{"formula": "amorphous SiO2 surface with an OH density of 4.1 nm⁻²", "case": "reaction O-H* + MoO2Cl2 → O-MoO2Cl* + HCl at a full inhibitor layer of aniline (bound by aniline + OH* → C6H6N* + H2O; 3.4 per nm²), slab cell with a surface area of 1.45 nm²", "xc": "HSE06-D3(BJ)//r2SCAN+rVV10", "remark": "not checked against measurements; one patch of a glass that a learned potential made; the slab has a lower form", "ΔE‡ relative to the separated reactants [eV]": 1.12, "activation barrier relative to the adsorbed state [eV]": 1.82, "reaction energy to the adsorbed products, relative to the separated reactants [eV]": -0.20, "overall reaction energy, separated reactants to separated products [eV]": 0.17}
{"formula": "reaction Al(CH3CH(CH2)CH3)2(Cp)* → Al(CH3CH(CH2)CH3)(Cp)* + CH3CH(CH2)CH3* on Al-terminated θ-CuAl2(001)", "xc": "harmonic transition-state theory on rev-vdW-DF2", "remark": "this method missed its lab check on barriers; a bond is so stretched that an adsorbate may be little more than its pieces", "log10(k_rev/s⁻¹) at 300 °C, per site at unit coverages": 7.8}
{"formula": "clean, 2×1-reconstructed (001) face of silicon", "case": "band of the antisymmetric deformation of CH3 bonded to Si (2 modes per cell) at the reacting site after the step SiH3CH3(g) → SiH2CH3* + H* (at neighbouring atoms of two dimers in one row (bare Si and bare Ge)), A_cell = 2.4 nm²", "xc": "r2SCAN+rVV10", "remark": "the product may have lower forms", "lowest harmonic frequency in the band [cm-1]": 1432, "position of the band's highest-lying mode in the harmonic approximation [cm-1]": 1439}
{"formula": "hydroxyl-covered (0001) face of alpha-Al2O3 bearing 15.3 bridged OH groups per square nanometre", "case": "C atom (in C4H10AlO; bonded to 3 H and C; one of 2 alike) of the adsorbed product of the step O-H* + AlMe2(OiPr) → O-AlMe(OiPr)* + CH4, surface coverage 0.73 nm⁻²", "xc": "PBEsol ΔSCF on r2SCAN+rVV10 geometries", "remark": "its lab check passed, but had no case like this; the product may have lower forms", "C 1s XPS peak position on a binding-energy scale zeroed at the adsorbate-free surface's vacuum level and calibrated with one measured line [eV]": 289.00}
{"formula": "a Si vacancy near the interface of SiO2 on Si(001) (model 3)", "case": "2.0 Å into the Si from interface 2, at a site bonded to 4 Si", "xc": "HSE", "remark": "one site in one model; the defect moves or rebonds away from this site; includes a wider rearrangement of the stack; not converged with the cell's size; this method missed its lab check", "disproportionation energy U_eff for 2 D^q → D^(q+1) + D^(q−1), q = 0 [eV]": 2.96, "disproportionation energy U_eff for 2 D^q → D^(q+1) + D^(q−1), q = -1 [eV]": -0.07}
{"formula": "m-hafnium dioxide", "case": "nitrogen on the oxygen site paired with magnesium on the hafnium site, charge +2, spin 1/2, on the O site with 3 Hf at a mean 2.08 Å, about C1 symmetry, nucleus: Hf with 7 O at 2.03 to 2.44 Å, 3.51 Å from the atom with the most spin", "xc": "r2SCAN on HSE06 geometries", "local spin population from Voronoi analysis [electrons]": 0.004}
{"formula": "AlF3/α-AlF3(01-12) with one AlF3 unit added", "case": "reaction Al* + F* + Al(CH3)3(g) → Al(CH3)* + AlF(CH3)2(g) at the added Al atom (originally bonded to 5 F), A = 1.92 nm² per surface cell", "xc": "HSE06-D3(BJ)//r2SCAN+rVV10", "remark": "not checked against measurements", "reaction energy of the ligand's uptake [eV]": -0.33}
{"formula": "gaseous CuCl(vtms)", "case": "name: chloro(vinyltrimethylsilane)copper", "xc": "ωB97M-V//ωB97X-D3(BJ)", "energy change on relaxation and rearrangement of the cation after vertical ionization [eV]": -0.44, "energy change on structural relaxation of the anion after vertical electron attachment [eV]": -0.37}
{"formula": "cobalt disilicide (CoSi2)", "sg": "Fm-3m", "case": "unsupported nanowire of diameter 0.46 nm with its axis along [110], made, 5 atoms per unit cell, composition Co2Si3", "xc": "PBEsol on rescaled r2SCAN geometries", "remark": "this method missed its lab check on elements' work functions", "work function [eV]": 4.51}
{"formula": "reaction Ir(Cp)* + H* → Ir* + CpH* on Al/Ir-terminated IrAl(110)", "xc": "harmonic transition-state theory on RPBE//rev-vdW-DF2", "remark": "only an estimate, as no saddle converged", "log10(k_f/s⁻¹) at 200 °C, per site at unit coverages": -22.8, "log10(k_f/s⁻¹) at 300 °C, per site at unit coverages": -17.0, "log10(k_f/s⁻¹) at 400 °C, per site at unit coverages": -12.9, "log10(k_rev/s⁻¹) at 300 °C, per site at unit coverages": -3.2}
{"formula": "gaseous EtC≡CEt", "case": "name: 3-hexyne", "xc": "ωB97X-D3(BJ)", "q_Hirshfeld per CH3 group [e]": 0.02, "q_Hirshfeld per CH2 group [e]": 0.06, "Hirshfeld charge on each C atom that bears no H [e]": -0.08}
{"formula": "SiO2 etching in water (cluster Si(OSiH3)2(OH)-OSiH3, Si-O bond broken by 2 HF)", "case": "associative route in 1 M pre-associated etchant with 3 extra explicit solvent waters", "xc": "B3LYP-D4/C-PCM", "remark": "this method missed its lab check", "free energy difference at 25 °C between the two points that fix the ωB97M-V barrier (upper minus lower) [kJ mol⁻¹]": 70.5}
{"formula": "rupture of the silicon–carbon bond of the low-k organosilicate model compound Si(CH3)3-CH3 by the F⁻ anion in an aqueous medium", "case": "with 3 extra water molecules treated explicitly, 1 mol L⁻¹ etchant, direct pathway involving no adduct", "xc": "ωB97M-V/C-PCM//B3LYP-D4", "remark": "this method missed its lab check", "relative Gibbs energy of the pre-reactive complex (25 °C, separated reactants as zero) [kJ mol⁻¹]": 41.0, "Gibbs energy of the transition state relative to the separated reactants (Si-F forms, Si-C breaks and 2 H transfers, 25 °C) [kJ/mol]": 193.9, "ΔG(separated reactants → product complex) at 25 °C [kJ mol⁻¹]": 7.1}
{"formula": "orthorhombic Hf0.5Zr0.5O2 slab between the (111) surfaces of two TiN electrodes, with a further 5.6 O atoms per square nanometre", "case": "O vacancy (1.3 Å outside the electrode's outer plane that the polarization points away from; nearest its centre are Ti at 2.1 Å, Ti at 2.1 Å and Zr at 2.2 Å) in a stack", "xc": "PBEsol on r2SCAN geometries", "remark": "atoms' shifts narrowly missed their lab check; one small model of the interface; the oxide has a head-to-head domain wall", "initial-state contribution to the defect-induced Ti 2p binding-energy shift ΔE_B, averaged over 2 atoms at a distance of 2.1 Å from the defect center [eV]": -0.28, "initial-state contribution to the defect-induced Zr 3d binding-energy shift of an atom 2.2 Å from the defect's center [eV]": -0.23, "initial-state contribution to the defect-induced Ti 2p binding-energy shift of an atom 2.3 Å from the defect's center [eV]": -0.28, "initial-state contribution to the defect-induced N 1s binding-energy shift of an atom 2.9 Å from the defect's center [eV]": 0.00, "initial-state contribution to the defect-induced O 1s binding-energy shift ΔE_B, averaged over 3 atoms at a distance of 2.9 Å from the defect center [eV]": 0.06, "initial-state contribution to the defect-induced O 1s binding-energy shift ΔE_B, averaged over 3 atoms at a distance of 3.0 Å from the defect center [eV]": 0.07}
{"formula": "dipalladium silicide (Pd2Si)", "sg": "P-62m", "case": "(10-10) face, outer planes as cut: Pd/Si/Pd/Pd2Si at depths of 0.0/0.3/0.7/2.2 Å", "xc": "rev-vdW-DF2", "remark": "not checked against measurements", "surface energy per unit area [J m⁻²]": 1.67}
{"formula": "purple gold (AuAl2)", "sg": "Fm-3m", "case": "interstitial fluorine atom, p(HF) = p(H2) = 1 bar, assuming no compound formation", "xc": "r2SCAN+rVV10 on rescaled r2SCAN geometries", "remark": "not checked against measurements", "base-10 logarithm of the solid solubility of fluorine at 100 °C in atoms per matrix atom": -13.7, "base-10 logarithm of the solid solubility of fluorine at 400 °C in atoms per matrix atom": -9.1, "base-10 logarithm of the solid solubility of fluorine at 800 °C in atoms per matrix atom": -6.8}
{"formula": "CH2C(C)CH2O(a) → CH2C(C)CHO(a) + H(a) on the Ru(10-15) facet", "xc": "RPBE//rev-vdW-DF2", "remark": "not checked against measurements", "reaction energy E_rxn, non-interacting separate adsorbates [eV]": -0.23}
{"formula": "slab model of the orthorhombic Pca21 ZrO2 (011) surface (free-standing, 8 cation layers)", "case": "polar axis [001], F-substituted surfaces, 2 O per 38 Å² on each face exchanged for 2 F apiece", "xc": "r2SCAN+rVV10", "remark": "not checked against measurements; it may have no barrier to the lower form; only metastable", "CN_eff (cation layer 7 from the polarization's positive face)": 6.5, "CN_eff (cation layer 8 from the polarization's positive face)": 5.6}
{"formula": "P-3m1 Pt2Al3(01-12) with one adsorbed F atom per cell", "case": "151 Å² surface cell", "xc": "LAK + Boltzmann transport", "remark": "the same calculation in r2SCAN missed its lab check on pure metals", "degree of diffuse electron scattering, 1 - p (0 when purely specular)": 0.552, "resistivity increase due to surface scattering times film thickness, per surface, for thick films, averaged over the direction of current flow [μΩ cm nm]": 16.10, "Δρ·d per surface, thick-film limit, I ∥ [2-1-10] [μΩ cm nm]": 3.93, "Δρ·d per surface, thick-film limit, I ∥ [01-1-1] [μΩ cm nm]": 28.36, "diffuse surface scattering cross section per defect [Å²]": 4.3, "defect contribution to resistivity times film thickness, relative to the clean surface and normalized to 1 defect/nm² [μΩ cm nm]": 1.24}
{"formula": "titania (TiO2)", "sg": "P42/mnm", "case": "glide by [001] on the (110) slip plane, glide plane in the 0.71 Å interlayer gap", "xc": "HSE06 on r2SCAN geometries", "remark": "not checked against measurements", "unstable SFE with both in-plane and out-of-plane relaxation [mJ/m²]": 1116}
{"formula": "3C-SiC", "sg": "F-43m", "case": "W on C's site", "xc": "r²SCAN", "remark": "the spin is unsure", "number of unpaired electrons in the +4 charge state": 0.0, "number of unpaired electrons in the +2 charge state": 0.0, "number of unpaired electrons in the +1 charge state": 1}
{"formula": "clean (110) surface of molybdenum", "case": "imidazole adsorbed, cell footprint 1.12 nm², gas pressure set to 10 Pa", "xc": "transition-state theory on optB88-vdW//r2SCAN+rVV10", "remark": "not checked against measurements", "common logarithm of the fraction of sites occupied by the intact molecule at equilibrium at 250 °C, disregarding reactions": 0.0}
{"formula": "gaseous AlMeF2", "case": "name: difluoro(methyl)aluminium", "xc": "binary-encounter-Bethe (BEB) theory on Hartree-Fock orbitals with an ωB97M-V threshold", "remark": "not checked against measurements", "total electron-impact ionization cross section at 100 eV [Å²]": 6.85, "total electron-impact ionization cross section at 200 eV [Å²]": 5.85, "total electron-impact ionization cross section at 500 eV [Å²]": 3.66, "total electron-impact ionization cross section at 1000 eV [Å²]": 2.28}
{"formula": "amorphous In-Zn mixed oxide with a molar In-to-Zn ratio of 1:5", "case": "H atom (neighbours Zn at 1.67 Å (which has 4 O), Zn at 1.73 Å (4 O); nearest O at 2.18 and 2.38 Å) with the most spin in its sphere at interstitial H (charge 0; as H on metal; nearest metals Zn at 1.7 Å, Zn at 1.7 Å, Zn at 2.6 Å, Zn at 2.8 Å and Zn at 2.9 Å)", "xc": "HSE06 on r2SCAN geometries", "remark": "a learned potential made the glass; this form is never the stable one in HSE06", "isotropic ¹H HFCC [MHz]": 788, "principal value of A(¹H) with the smallest magnitude [MHz]": 787, "principal value of A(¹H) with the second-largest magnitude [MHz]": 788, "¹H hyperfine interaction along the principal axis of strongest coupling [MHz]": 791}
{"formula": "aqueous [IrCl(H2O)5]³⁺", "case": "octahedral, doublet", "xc": "B3LYP-D4/C-PCM with no outer waters", "largest harmonic wavenumber [cm-1]": 3730}
{"formula": "bare bixbyite In2O3(111)", "case": "ligand transfer O* + NbCl5 → O-NbCl4* + Cl*, which hands Cl to a top In atom (originally bonded to 5 O), 1.78 nm² cell", "xc": "r2SCAN+rVV10", "remark": "not checked against measurements; a higher saddle may lie on the way", "E_a from the adsorbed state [eV]": 0.98, "saddle-point energy relative to the separated reactants [eV]": -1.91}
{"formula": "gas-phase reaction BHCl2 → BCl + HCl", "xc": "PBE0-D3(BJ)", "absolute value of the TS imaginary frequency [cm-1]": 550, "B–Cl distance in the transition state, breaking bond [Å]": 2.66, "B–H distance in the transition state, breaking bond [Å]": 1.386, "d(Cl–H) at the transition state for the incipient bond [Å]": 1.539}
{"formula": "α-quartz GeO2", "sg": "P3121", "case": "interstitial Ta", "xc": "DD-RSH-CAM", "remark": "a lower state may be missing; spin-orbit coupling matters here, and is left out; less sure for a partly filled d or f shell; an unsure finite-size correction; the host's gap may be too wide; this method missed its lab check", "(3+/5+) defect level above the top of the valence band [eV]": 2.91, "(3+/5+) defect level below the bottom of the conduction band [eV]": 5.76}
{"formula": "a-InGaZnO (In:Ga:Zn = 3:1:2)", "case": "O atom (bonded to 2 In, 1 Ga and 1 Zn at 1.82 to 2.31 Å), quenched sample no. 5, free of defects", "xc": "r2SCAN with semicore states", "remark": "such values missed their lab check; a learned potential made the glass", "oxygen-17 quadrupolar coupling C_Q [MHz]": 2.97}
{"formula": "substrate-free 1L 1T-SnS2 containing an intralayer C interstitial", "xc": "rev-vdW-DF2", "remark": "the same atoms are lower as another defect; such values missed their lab check", "(2-/1-) defect level above the top of the valence band [eV]": 2.18, "(2-/1-) defect level below the bottom of the conduction band [eV]": -0.70, "Fermi-level position of the -1/-2 charge-state transition, with the vacuum level as zero [eV]": -4.77}
{"formula": "pristine copper (111) substrate", "case": "Mo atom (in Cl3MoO; bonded to O and 3 Cl, and to 2 Cu of the surface) of the adsorbed product of the step MoOCl4 → MoOCl3* + Cl*, surface coverage 1.14 nm⁻²", "xc": "r2SCAN ΔSCF on r2SCAN+rVV10 geometries", "remark": "not checked against measurements; may be in another magnetic state; the product may have lower forms; less sure for a transition metal in a compound", "shift in molybdenum 3d5/2 binding energy, after addition of the substrate's work function before adsorption, from that of molybdenum bonded to O and 4 Cl in MoOCl4 vapour [eV]": -6.47, "initial-state part of the Mo 3d5/2 shift (relative to Mo bonded to O and 4 Cl in gaseous MoOCl4, after adding the adsorbate-free surface's work function) [eV]": -3.15, "final-state (screening) part of the Mo 3d5/2 shift (relative to Mo bonded to O and 4 Cl in gaseous MoOCl4, after adding the adsorbate-free surface's work function) [eV]": -3.32}
{"formula": "a-Si2N2O (NH2: 1.7 nm⁻², OH: 3.4 nm⁻², NH: 3.4 nm⁻²)", "case": "methylsilane adsorbed, cell footprint 1.18 nm², gas pressure set to 10 Pa", "xc": "transition-state theory on r2SCAN+rVV10", "remark": "not checked against measurements; one patch of a glass that a learned potential made; the slab has a lower form", "common logarithm of the fraction of sites occupied by the intact molecule at equilibrium at 250 °C, disregarding reactions": -7.8}